Simulation summary

ωB97X-D3(BJ) predicts that gaseous Ru(CO)2(N2)⁺ (doublet, cation of: dicarbonyl(dinitrogen)ruthenium) has a Hirshfeld charge of the ruthenium atom of 0.57 e, a lowest Hirshfeld charge on any carbonyl ligand of 0.11 e, a maximum Hirshfeld partial charge among the CO ligands of 0.13 e, a Hirshfeld charge on the dinitrogen ligand of 0.18 e, an unpaired spin population on ruthenium from Hirshfeld analysis of 0.98 and a Hirshfeld-integrated spin density on each CO fragment of 0.01.
ωB97X-D3(BJ) gives gaseous Ru(O2CH) (name: (formato)ruthenium) a Hirshfeld charge of the ruthenium atom of 0.43 e, a Hirshfeld charge on the formato ligand of -0.43 e, an unpaired spin population on ruthenium from Hirshfeld analysis of 2.86 and a Hirshfeld spin population on the formato ligand of 0.14.
ωB97X-D3(BJ) gives gaseous RuCl2(OH)⁺ (triplet, cation of: dichloro(hydroxo)ruthenium) a Hirshfeld charge of the ruthenium atom of 0.76 e, a Hirshfeld charge q(Cl) per atom of 0.09 e, a charge on the hydroxy group from Hirshfeld population analysis of 0.06 e, an unpaired spin population on ruthenium from Hirshfeld analysis of 1.48, a Hirshfeld spin population on each Cl atom of 0.23 and a Hirshfeld spin population on the hydroxo ligand of 0.06.
ωB97X-D3(BJ) predicts that gaseous Ru(OH)4⁺ (doublet, cation of: tetrahydroxoruthenium) has a Hirshfeld charge of the ruthenium atom of 1.00 e, a Hirshfeld charge of the least positive hydroxo (OH) ligand of -0.03 e, a highest Hirshfeld charge on an OH ligand of 0.01 e, an unpaired spin population on ruthenium from Hirshfeld analysis of 0.64, a minimum hydroxo ligand spin population (Hirshfeld) of -0.01 and a maximum Hirshfeld spin population (α − β) of one coordinated OH group of 0.27.
ωB97X-D3(BJ) gives gaseous RuOCl⁻ (quintet, anion of: chlorooxoruthenium) a Hirshfeld charge of the ruthenium atom of 0.13 e, a Hirshfeld charge of the oxygen atom of -0.58 e, a Hirshfeld charge of the chlorine atom of -0.54 e, an unpaired spin population on ruthenium from Hirshfeld analysis of 3.24, an unpaired spin population on oxygen from Hirshfeld analysis of 0.64 and an unpaired spin population on chlorine from Hirshfeld analysis of 0.12.
ωB97X-D3(BJ) predicts that gaseous Ru(C4H6) (name: (butadiene)ruthenium) has a Hirshfeld charge of the ruthenium atom of 0.34 e and a Hirshfeld charge on the butadiene ligand of -0.34 e.